Within r2SCAN, a defect pair of a Ga antisite on the As site and a Si-for-As substitution in zincblende gallium arsenide (F-43m) (charge -1) (remark: such values missed their lab check, which had only other elements; one k-point can split like atoms by about 0.3 eV) is found to have an initial-state Ga 2p binding-energy shift from the perfect crystal (one atom 1.7 Å from the defect's centre) of -0.20 eV, an initial-state Ga 2p binding-energy shift from the perfect crystal (one atom 2.0 Å from the defect's centre) of -1.13 eV, an initial-state Ga 2p binding-energy shift from the perfect crystal (mean over 2 atoms 3.0 Å from the defect's centre) of -0.88 eV, an initial-state Ga 2p binding-energy shift from the perfect crystal (mean over 2 atoms 3.1 Å from the defect's centre) of -0.64 eV, an initial-state Ga 2p binding-energy shift from the perfect crystal (one atom 4.1 Å from the defect's centre) of -0.64 eV and an initial-state Ga 2p binding-energy shift from the perfect crystal (one atom 4.2 Å from the defect's centre) of -0.31 eV. Within harmonic transition-state theory on r2SCAN+rVV10//rev-vdW-DF2, the dissociation of adsorbed CH3CH2I into adsorbed C2H5 and I on F-precovered Mo(110) (10.7 F atoms per nm²) (1.12 nm² cell) (remark: the same calculation in rev-vdW-DF2 missed its lab check on clean surfaces' barriers; the layer rearranges into a higher form than its reference, and a lower one may exist; the layer has a lower arrangement that the search missed; further bonds break past the saddle) is found to have a log10 of the backward rate constant in s⁻¹ (300 °C, per site at unit coverages) of -3.6. Within RPBE, a single Ti adatom at an A step (with a square microfacet) of Co(0001) is found to have an energy at the step's foot relative to the terrace of -0.562 eV. Within DD-RSH-CAM, a K-for-Mg substitution in ordered Mg0.5Zn0.5Se (P-4m2) (an ordered alloy) (remark: this charge state isn't settled) is found to have a distance from the K atom to its nearest neighbour, Se (charge +3) of 2.90 Å, a displacement of the K atom from the lattice site (charge +3) of 1.41 Å, a distance from the K atom to its nearest neighbour, Se (charge 0) of 2.94 Å, a displacement of the K atom from the lattice site (charge 0) of 0.47 Å, a distance from the K atom to its nearest neighbour, Se (charge -1) of 2.90 Å and a displacement of the K atom from the lattice site (charge -1) of 0.18 Å. One impact of a neutral 35 eV Ar atom on (100) face of TiN with no adsorbed species (incident along the normal, on a line that passes 1.08 Å from N at the top and 1.12 Å from Ti 0.2 Å below the top, slab at 0 K, at the moment of the greatest force on the projectile) was studied in RPBE on r2SCAN geometries (remark: not checked against measurements; one trajectory, not a mean), where its potential energy (relative to the slab at rest and the projectile far away) equals 18.56 eV. Within PBE0-D3(BJ) on r2SCAN+rVV10 geometries, the reaction Ge-Se + HCl → Ge-Cl + H-Se of one molecule with one Ge-Se bond in GeSe (amorphous) (at one 2.43 Å bond picked as typical, with the attacked Ge bonded to 2 Se and 1 Ge, and the leaving Se to 2 Ge at an angle of 104° to the bond) (remark: not checked against measurements; a learned potential made the glass) is found to have an energy of the molecule beside the bond before it reacts (relative to the free gas and the empty glass) of 0.25 eV. The reaction F* + H* → HF(g) (recombinative desorption) at an adatom and the nearest rest atom (Si-F and Si-H) on otherwise clean Si(111)-(2×2) with adatoms (1.54 nm² cell) was studied in transition-state theory on HSE06-D3(BJ)//r2SCAN+rVV10 (remark: r2SCAN+rVV10 missed its lab check on barriers; the products lie above the transition state), where its log10 of the rate constant of crossing the barrier in s⁻¹ (400 °C) equals -7.4, its log10 of the rate constant of crossing the barrier in s⁻¹ (600 °C) equals -2.6, its log10 of the rate constant of crossing the barrier in s⁻¹ (800 °C) equals 0.4 and its log10 of the rate constant of crossing the barrier in s⁻¹ (1000 °C) equals 2.5. An O atom (neighbours Ga at 1.81 Å (which has 4 O), Ga at 1.91 Å (4 O), Ga at 2.01 Å (6 O); 3.63 Å from the defect) at an O vacancy (charge 0; the missing O was bonded to 3 Ga; nearest metals Ga at 1.4 Å, Ga at 1.8 Å, Ga at 2.2 Å, Ga at 3.4 Å and Ga at 3.4 Å) in amorphous oxide of In and Ga in the atomic ratio 1:5 was studied in LAK on r2SCAN geometries (remark: such values missed their lab check; a learned potential made the glass), where its quadrupole coupling C_Q of ¹⁷O equals 5.22 MHz and its field-gradient asymmetry η equals 0.55. Within harmonic transition-state theory on rev-vdW-DF2, N2H4* + O* → NH2NH* + OH* on Ru(10-15) predosed to 8.9 O per nm² (1.35 nm² cell) (remark: this method missed its lab check on clean surfaces' barriers; the layer rearranges into a higher form than its reference, and a lower one may exist; the search may have missed a lower arrangement of the layer) is found to have a log10 of the forward rate constant in s⁻¹ (200 °C, per site at unit coverages) of 8.9, a log10 of the forward rate constant in s⁻¹ (300 °C, per site at unit coverages) of 9.5, a log10 of the forward rate constant in s⁻¹ (400 °C, per site at unit coverages) of 9.9 and a log10 of the backward rate constant in s⁻¹ (300 °C, per site at unit coverages) of 9.2. The reaction Ti* + 2 Zn(CH3)2(g) → [2 Zn in Ti's place]* + Ti(CH3)4(g) at a top Ti atom (originally bonded to 5 O) on bare TiO2 anatase (101) (1.55 nm² cell) was studied in HSE06-D3(BJ)//r2SCAN+rVV10 (remark: not checked against measurements), where its reaction energy of the conversion equals 3.29 eV. Within DD-PBE0 on HSE06 geometries, F on O's site next to Y on Hf's site in HfO2 (Pca21) (charge +1, spin 1/2, on the O site with 3 Hf at a mean 2.10 Å, about C1 symmetry, nucleus: Hf with 7 O at 2.04 to 2.22 Å, 2.17 Å from the atom with the most spin) (remark: the electron may be partly the host's own) is found to have a net spin on the atom (in its Voronoi cell) of -0.017 electrons. C in-diffusion at the ferromagnetic Ni(111) surface (2.1 C atoms/nm², from its most stable site up to 2.15 Å deep to that 2.15 to 4.3 Å deep) was studied in rev-vdW-DF2 + harmonic transition-state theory (remark: this method missed its lab check), where its log10 of the rate constant in s⁻¹ (200 °C) equals -10.9, its log10 of the rate constant in s⁻¹ (300 °C) equals -6.8 and its log10 of the rate constant in s⁻¹ (400 °C) equals -3.8.